Compound  Symmetry  System  Functional  Remark  Result
Ga2NP  R3m  +3% biaxial strain in the (0001) plane  SevenNet-0 (machine-learned potential)  -  energy relative to the unstrained structure 11.81 meV per atom; mean in-plane stress (negative in compression) 3.819 GPa
CsRbNa4Cu2S4  Cmmm  -  DD-RSH-CAM  -  calculated band-gap energy 4.45 eV
ordered Cs₀.₂₅K₀.₇₅H  I4/mmm, no. 139  at 3 gigapascals  HSE06 hybrid DFT  -  calculated lowest direct band-gap energy E_dir 3.318 eV
As₃Ba₄I₃Ra₂  P1̄, no. 2  -  r2SCAN meta-GGA  -  mean atomic volume 43.6 Å^3/atom
rutile O₂Ru  -  biaxially strained by +3% in the (110) plane, cell otherwise fixed  SevenNet-l3i5 (machine-learned potential)  -  energy relative to the unstrained structure 38.10 meV per atom; mean in-plane stress (negative in compression) 17.67 GPa
Al₂InN₄Sc  Cm, no. 8  -  DFT (PBEsol)  -  harmonic mean of the directional hole effective masses 0.677 m_e; VRH shear modulus G 136.7 GPa; Hill Young's modulus E_H 337.8 GPa; VRH Poisson's ratio 0.236; v_L (polycrystal) 8.486 km/s
N  C2/c, no. 15  -  HSE06+D3(BJ)  doubtful: it relaxed to a cell whose proportions differ from the given one's by over 8%  lowest optical phonon frequency at Γ (imaginary shown as negative) 30.80 cm⁻¹
MoNb₄Ta  Cmmm, no. 65  -  r²SCAN+SOC  -  mean atomic volume 17.5 Å^3/atom